DFT results

## In₄CdSb₄S (space group R3m, rhombohedral), (112̄0) facet, 4.5 Å film
hybrid DFT (HSE06) results
EA: 3.5 eV